With r2SCAN+rVV10, we obtain for Cs₄Al₂S₅ [P1̄] an electron density of states mass of 0.65 m_e, an effective density of conduction states at 300 K of 1.3e+19 per cm³, a distance to the next conduction band of 0.18 eV, a hole mass of 7.6 m_e, a hole density of states mass of 6.8 m_e and an effective density of valence states at 300 K of 4.4e+20 per cm³.

With r2SCAN+rVV10, we obtain for La₄IrS₃ [Cmmm] a mean Bader charge (La) of 1.60 e, a mean Bader charge (Ir) of -1.96 e and a mean Bader charge (S) of -1.48 e.

Calculations on LiGaPaCl₆ [P3̄1c] with r2SCAN+rVV10 yield a formation energy of -1.90 eV/atom.

With r2SCAN+rVV10, we obtain for Y₆InSe₃ [P2₁/m] a volume of 26.9 Å³/atom.